Crystal, Symmetry, System, Theory, Remark, Result
reaction MoH2Cp2* + H* → MoH2(Cp)* + CpH* on Mo(321), -, -, harmonic transition-state theory on optB88-vdW//rev-vdW-DF2, "the same calculation in rev-vdW-DF2 missed its lab check on barriers; only an estimate, as no saddle converged", "log10 of the forward rate constant in s⁻¹ (200 °C, per site at unit coverages) -5.8; log10 of the forward rate constant in s⁻¹ (300 °C, per site at unit coverages) -2.6; log10 of the forward rate constant in s⁻¹ (400 °C, per site at unit coverages) -0.4; log10 of the backward rate constant in s⁻¹ (300 °C, per site at unit coverages) -5.5"
Al2SiO5-covered GaN(0001), -, O atom (bonded to 3 Al at 1.74 to 1.94 Å; 1.3 Å into the amorphous Al2SiO5 from the interface at the N face (000-1) of GaN) in a stack, r2SCAN ΔSCF on HSE06 geometries, atoms' shifts narrowly missed their lab check; one small model of the interface, core-level O 1s binding-energy shift (relative to the mean line inside the amorphous Al2SiO5) -0.11 eV
a free-standing (010) film of 6 cation layers cut from monoclinic (P21/c) HfO2, -, with 2 NH3 taken up on each face per 26 Å² cell, HSE06 on r2SCAN+rVV10 geometries, this method missed its lab check; sensitive to the arrangement of H; the k-mesh can miss a band edge, "ionisation energy (from the bulk band edge, mean of both faces) 5.38 eV"
gaseous Mo(CNMe)⁻, -, anion of: (methyl isocyanide)molybdenum, ωB97M-V//ωB97X-D3(BJ), spin-contaminated, ground-state spin multiplicity 4
NiBi3, "Pnma, No. 62", "structure optimized with r2SCAN, axes chosen so that c > a > b", r2SCAN + Boltzmann transport with a constant mean free path, "not checked against measurements; without dispersion, so weakly bound layers or chains may lie too far apart", "transverse orbital magnetoresistance Δρ/ρ (averaged over three axes, with field times mean free path at 100 T nm) 3.3 %; transverse orbital magnetoresistance Δρ/ρ (averaged over three axes, with field times mean free path at 1000 T nm) 76 %; longitudinal orbital magnetoresistance Δρ/ρ (averaged over three axes, with field times mean free path at 100 T nm) 1.5 %; longitudinal orbital magnetoresistance Δρ/ρ (averaged over three axes, with field times mean free path at 1000 T nm) 24 %"
antipolar Pbca phase of ZrO2 with Be substituted on 3.12% of the cation sites and 1.56% of the O sites vacant for charge compensation, -, "zero stress, one Zr31BeO63 special quasirandom structure (SQS)", HSE06 on r2SCAN+rVV10 geometries, not checked against measurements, calculated band gap (counting any defect levels) 5.3 eV
red ZnP2, -, -, optB88-vdW//rev-vdW-DF2, not checked against measurements, formation energy (from solid Zn and black phosphorus) -0.3 eV per atom
one Al adatom on free-standing monolayer 1H-MoS2 with three vacant S columns around one ring, -, "adatom binding site, substrate supercell of 75 atoms", HSE06+rVV10 on r2SCAN+rVV10 geometries, -, highest filled level relative to the vacuum (on the atom's side) -6.02 eV; lowest empty level relative to the vacuum (on the atom's side) -5.20 eV